Y2FePt9 (space group P4/mmm, No. 123) was studied in r2SCAN meta-GGA, where its net magnetization equals 0.43 Bohr magnetons per atom.

CdCoP2O7 (space group P1, No. 1) was studied in r2SCAN+U, where its net magnetization equals 0.00 Bohr magnetons per atom.

(NH4)2NaVF6 (space group C2/m) was studied in r2SCAN+U, where its net magnetization equals 0.11 Bohr magnetons per atom.

BaPa2F11 (space group Ibam, No. 72) was studied in r2SCAN meta-GGA, where its net magnetization equals 0.07 Bohr magnetons per atom.

RbCo2O4 (space group Pmmn, No. 59) was studied in r2SCAN+U, where its net magnetization equals 0.00 Bohr magnetons per atom.

Cr2RuIr5 (space group Amm2) was studied in r2SCAN meta-GGA, where its net magnetization equals 0.19 Bohr magnetons per atom.

Within r2SCAN meta-GGA, Hf3CoAl3Si2 (space group P-62m) is found to have a net magnetization of 0.15 Bohr magnetons per atom.

CaLa4Co (space group P21/m, No. 11) was studied in r2SCAN meta-GGA, where its net magnetization equals 0.00 Bohr magnetons per atom.

Sc5Pt (space group C2/m, No. 12) was studied in r2SCAN meta-GGA, where its net magnetization equals 0.20 Bohr magnetons per atom.

Within r2SCAN meta-GGA, Ti5Nb2Au (space group I4/mmm, No. 139) is found to have a net magnetization of 0.00 Bohr magnetons per atom.

AcFeIrO6 (space group P312, No. 149) was studied in r2SCAN+U, where its net magnetization equals 0.00 Bohr magnetons per atom.

Within r2SCAN+U+rVV10, KTl3V2Cl9 (space group C2/m, No. 12) is found to have a net magnetization of 0.00 Bohr magnetons per atom.

CrWO4 (space group Pc, No. 7) was studied in r2SCAN+U, where its net magnetization equals 0.67 Bohr magnetons per atom.

Fe3PdP4 (space group Pm, No. 6) was studied in r2SCAN meta-GGA, where its net magnetization equals 0.06 Bohr magnetons per atom.

Sr2VMoO6 (space group I4/mmm) was studied in r2SCAN+U, where its net magnetization equals 0.00 Bohr magnetons per atom.

Within r2SCAN meta-GGA, Fe2Rh5Pd (space group I4/mmm, No. 139) is found to have a net magnetization of 1.06 Bohr magnetons per atom.